Compound	Symmetry	System	Functional	Remark	Isotropic hyperfine constant a(²⁹Si) [MHz]	Anisotropic ²⁹Si hyperfine constant b (A∥ = a + 2b) [MHz]
diamond cubic Si	Fd-3m	Pt on Si's site next to interstitial O, charge -1, spin 1/2, about Cs symmetry, nucleus: Si with 4 Si at 2.32 to 2.37 Å, 3.86 Å from the atom with the most spin, mean of 2 alike	hybrid DFT (HSE06)	sensitive to the k-mesh; the isotropic part lacks core polarization	-25.2	-3.01